First-principles data

At the TASK on r2SCAN geometries level, Ge-substituted α-Ga2O3 (R-3c) ([Ge] = 1.3×10²¹ cm⁻³, 3.12% of Ga sites) (regularly spaced neutral dopants, constrained to the pristine r2SCAN cell, no SO coupling) (remark: the same calculation in HSE06 missed its lab check) shows an optical mass m_opt of the unperturbed host bands filled to the same electron concentration of 0.447 m_0 and an unscreened Drude plasma frequency of the pure host with equivalent rigid-band electron doping of 2.00 eV.

At the LAK on r2SCAN geometries level, an In atom (bonded to 4 O and 1 H; to 5 O without the defect; 2.17 Å from the defect) at interstitial H (charge -1; as H on metal; nearest metals Zn at 1.7 Å, In at 2.2 Å, In at 2.4 Å, Zn at 3.1 Å and In at 3.1 Å) in amorphous In-Zn oxide (In:Zn = 5:1) (remark: such values missed their lab check, which had only other elements; a learned potential made the glass; usually not the lowest form at this charge; includes a lasting rearrangement of the glass) shows a ¹¹⁵In C_Q of 187 MHz.

According to PBEsol ΔSCF on r2SCAN geometries, Na on Cu's site next to interstitial H in Cu2O (Pn-3m) (charge +1, atom: Cu with 2 O at 1.98 to 1.99 Å and 2 Cu at 2.37 to 2.58 Å, 2.6 Å from the defect) (remark: such values missed their lab check, which had only other elements) has an E_B(Cu 2p) − E_B(Cu 2p, perfect crystal) of 0.28 eV.

According to PW6B95-D3(BJ)//ωB97X-D3(BJ), the product complex of the vapor-phase ligand redistribution MoH(O)2Cl + AlH3 → MoH2(O)2 + AlH2Cl (singlet state) (remark: not checked against measurements) has a H_rel (298 K, separated reactants as zero) of -177.7 kJ mol⁻¹.

According to PBEsol ΔSCF on r2SCAN+rVV10 geometries, an O atom (bonded to O, and to 2 Ga of the surface) of intact adsorbed O2 on bare GaAs(110) surface (surface coverage 0.74 nm⁻²) (remark: its lab check passed, but had no case like this; a bond of the surface opens; less sure, as electrons probably drifted into a level that the hole pulls down) has an O 1s core ionization energy (relative to the vacuum level of the surface with no adsorbate, calibrated using one experimental peak) of 536.66 eV.

At the HSE06 hybrid DFT level, threefold-coordinated Si atom bonded to two Si and one O, close to the interface of HfO2/SiO2 on Si(001) (0.5 Å into the Si from interface 4, the lower (001) face of Si against SiO2, total charge 0, reaction: Si-H + HF → Si-F + H2) (remark: one path at one site in one model; not checked against measurements) shows a reaction energy from isolated reactants to isolated products of -1.17 eV.

According to RPBE//r2SCAN+rVV10, the etch step HF(g) → F (on 1 Zr) + H (on 1 O), with the surface's Zr-F and Zr-F formed, and O-Zr and Zr-F parted (HF splitting its H-F bond, starting over Zr and O) on fluorinated monoclinic ZrO2(-111), with 18.0 F per nm² (1.33 nm² cell) (remark: not checked against measurements; a higher saddle may lie on the way; the saddle covers only a later part of the step; the saddle covers only part of the step; the surface is metastable, as it has a lower form) has a ΔE‡_rev of 0.13 eV.

According to RPBE//r2SCAN+rVV10, the etch step (*O)2SiF2 + HF(g) + H2O(g) → (*O)SiF3 + *OH + H2O(g) (HF breaking the Si-O back bond, with H2O as the proton's relay; once the site has reacted with 1 HF) on amorphous SiO2 with a free OH density of 1.4 nm⁻² (fourfold-coordinated Si, initially 1.58/1.58 Å from its F neighbors and 1.59/1.60 Å from its O neighbors, 1.60 Å bond dissociates, 1.45 nm² simulation cell) (remark: r2SCAN+rVV10 missed its lab check on barriers; a better way to the gas may need less; a higher saddle may lie on the way; one patch of a glass that a learned potential made; one site of one small amorphous model; the saddle covers only a later part of the step; the saddle may be that of another motion; the surface is metastable, as it has a lower form) has a largest forward energy span between any two states of the reaction profile, including desorption of 0.64 eV.

According to r2SCAN on r2SCAN+rVV10 geometries, a Mo atom (bonded to 6 F) of intact adsorbed MoF6 on clean Al(111) surface (surface coverage 0.91 nm⁻²) (remark: at best metastable, as a reacted form is lower) has a Bader charge on Mo in the ground state of 2.48 e, a final-state Bader charge of Mo, including the core-hole charge of 2.26 e, a local spin moment m_s(Mo) in the ground state of 1.68 μ_B, a local spin moment m_s(Mo) with the core hole present of 2.39 μ_B and a ΔN_Bader of the adsorbate (core-hole state minus ground state, overestimates charge transfer) of 1.02.

At the transition-state theory with Eckart tunneling on r2SCAN-D4//ωB97X-D3(BJ) level, the gas-phase protolysis RuOF4 + HBr → RuOBrF3 + HF (remark: the same calculation in ωB97M-V missed its lab check on rates; part of the path wasn't followed, so the barrier may be higher) shows a log10 rate constant (cm3 molecule-1 s-1, 100 °C, high-P limit) of -16.6, a log10 rate constant (cm3 molecule-1 s-1, 200 °C, high-P limit) of -15.8, a log10 rate constant (cm3 molecule-1 s-1, 300 °C, high-P limit) of -15.3 and a log10 rate constant (cm3 molecule-1 s-1, 400 °C, high-P limit) of -14.9.

At the r2SCAN meta-GGA level, a nitrogen–vacancy defect pair (N_O–V_O) in alpha-SnO (P4/nmm) (charge -1, C1 but nearly C2 symmetry, atom: the defect's N, with 4 Sn as neighbours) shows an on-site IFC along the stiffest principal axis (rest of the lattice fixed) of 14.1 eV/Å², an on-site force constant along the intermediate principal axis (all other atoms fixed) of 11.7 eV/Å² and a lowest eigenvalue of the single-atom Hessian (all other atoms frozen) of 10.2 eV/Å².

According to r2SCAN meta-GGA, B on Al's site next to Ca on Al's site in wurtzite AlN (P63mc) (charge -1) (remark: such values missed their lab check) has an initial-state N 1s core-level binding energy shift relative to the pristine crystal for an atom 1.1 Å from the defect center of -0.74 eV, an initial-state N 1s core-level binding energy shift relative to the pristine crystal for an atom 2.2 Å from the defect center of -1.30 eV, an initial-state N 1s BE shift vs. the perfect crystal (avg. of 2 atoms, 2.6 Å from defect center) of 0.23 eV, an initial-state N 1s BE shift vs. the perfect crystal (avg. of 2 atoms, 3.0 Å from defect center) of -1.56 eV and an initial-state N 1s core-level binding energy shift relative to the pristine crystal for an atom 3.6 Å from the defect center of -1.10 eV.

At the GGA-PBEsol level, ZnS (P63mc) (wurtzite structure, in tension along [2-1-10], other stresses relaxed) (remark: the same calculation in r2SCAN missed its lab check) shows an ideal tensile strength (first maximum of the true stress) of 11.5 GPa.

At the B3LYP-D4/C-PCM with no outer waters level, [Ni(NH3)6]3+ in water (oct., spin mult. 2) shows a minimum Ni–N(H3) bond distance of 1.958 Å and a longest Ni–NH3 bond length of 2.174 Å.

According to DD-r2SCAN, B on Si's site next to Y on Hf's site in HfSiO4 (I41/amd) (in its lowest form at each charge) (remark: not checked against measurements) has a lowest principal elastic dipole moment at charge 0 (positive sign: defect expands the lattice) of 4.7 eV, a middle principal value of the elastic dipole tensor P_ij at q = 0 (positive = expands the crystal) of 8.9 eV and a largest eigenvalue of the defect force-dipole tensor at charge 0 (positive when the defect expands the lattice) of 12.3 eV.

According to rev-vdW-DF2, Ni(PF3)4 on the Al/Ni-terminated (110) surface of NiAl at an initial PF3 coverage of 1.8 nm⁻² (cell cross-section 1.64 nm^2) has a Ni-P bond length of the adsorbed species of 2.10 Å and a F-P bond length of the adsorbed species of 1.58 Å.